First-principles data

Q: What does DFT-r2SCAN give for YSc2ZnC in No. 123?
A: The site moments (Y) is 0.06 μB, the site moments (Sc) is 0.04 μB and the site moments (Zn) is 0.11 μB.

Q: What does r2SCAN+U give for Mn6OF11 in No. 5?
A: The site moments (O) is -0.05 μB.

Task: estimate the r2SCAN+U+rVV10 result for NaAgCrBr6 in No. 149.
Answer: site moments (Ag) -0.28 μB, site moments (Cr) 2.90 μB and site moments (Br) -0.12 μB

Task: estimate the DFT-r2SCAN result for NiPd3 in No. 123.
Answer: site moments (Ni) 1.12 μB